monoclinic ordered CaIrGa0.5Al0.5 (space group C2/c, No. 15), ruthenium dopant on an iridium site, substitution level 1/8
functional: DFT (PBEsol)
DOS within ~0.4 eV of EF: 0.417 states/eV per atom

rhombohedral MgAu4CuAl2 (space group R-3m, No. 166), (10-10) surface plane, 6.4 Å thin film
functional: vdW-DF3-opt1
remark: doubtful: it includes the strain energy of another functional's geometry
specific surface energy: 1.2 J/m^2

monoclinic SrSn5Te6 (space group C2/m, No. 12)
functional: hybrid DFT (HSE06)
remark: doubtful: it includes the strain energy of another functional's geometry
E_form: -0.5 eV/atom

MgCd3STe3 (space group P3m1)
functional: N12-SX
theoretical band-gap energy: 1.7 eV

WSTe, neutral tungsten vacancy defect (12-fold site) in a sheet, supercell of 36 atoms
functional: HISS
theoretical largest Eg near the Fermi energy: 0.679 eV
theoretical E_LUMO − E_HOMO: 0.679 eV

hexagonal LaAu5 (space group P6/mmm, No. 191), barium dopant on a lanthanum site, substitution level 1/6
functional: hybrid DFT (HSE06)
DOS within ~0.4 eV of EF: 0.403 states/eV per atom

ScClI2 (space group C2/m), sheet, 1 layer
functional: HISS
theoretical smallest valence-to-conduction band gap at the same k-point: 3.947 eV

WMoSSe3 (space group Pmc21), sheet, 2 layers
functional: DFT (r2SCAN)
remark: doubtful
ionisation energy: 5.6 eV

tetragonal ordered Mg0.4Hg0.2Zn0.4Se (space group I-4m2, No. 119)
functional: r2SCAN+SOC
remark: doubtful: it includes the strain energy of another functional's geometry
E_form: -1.0 eV/atom

LaZn4 (space group Cmcm), (100) surface, 12.5 Å film
functional: DFT (PBEsol)
remark: doubtful
DOS within ~0.2 eV of EF: 0.676 states/eV per atom

ZrAg4, (110) surface slab, ≈14-Å-thick layer, film plane {210} in the underlying cubic frame, outermost Ag exchanged for Au
functional: DFT (r2SCAN)
E_vac − EF: 4.8 eV

tetragonal MgAg2TiS4 (space group I-4, No. 82)
functional: BEEF-vdW
remark: doubtful: it includes the strain energy of another functional's geometry
E_form: -0.9 eV/atom